First-principles data

DFT (r2SCAN) predicts that Fe3AlC [#166] has a computed band gap of 0.00 eV.

DD-r²SCANH predicts that ferroelectric KDP (potassium dihydrogen phosphate) has a computed band gap of 10.29 eV. In experiments on KH2PO4 (I-42d), the band gap is 7.0 eV (298 K).

DFT (r2SCAN) gives zirconium tetrafluoride (ZrF4) [#14] a computed band gap of 6.31 eV.

DFT (r2SCAN) gives Sr3Fe2RuO9 [P4/mmm] a computed band gap of 0.00 eV.